DFT results

B1 HoAs(100) on wurtzite-stannite Cu2CdSiSe4(010) by r²SCAN+rVV10 with HSE06 band edges (remark: this method failed a lab check: a barrier's change between two metals on one substrate; 4f levels left out) -> electron barrier 0.31 eV, hole barrier 1.26 eV
cubic ZrMo2(100) on tetragonal AgAuF4(100) by r²SCAN+rVV10 with HSE06 band edges (remark: this method failed a lab check: a barrier's change between two metals on one substrate) -> electron barrier 0.86 eV, hole barrier 1.44 eV
Cmcm TiSi2(010) on C2/c Nb2O5(111) by r²SCAN+rVV10 with HSE06 band edges (remark: this method failed a lab check: a barrier's change between two metals on one substrate) -> electron barrier 0.48 eV, hole barrier 3.63 eV
amorphous Si0.5Ti0.5O1.22N0.52 on GaN by r²SCAN with hybrid band edges (remark: a learned potential made the glass; this method failed a lab check: barrier for electrons) -> electron barrier 1.334 eV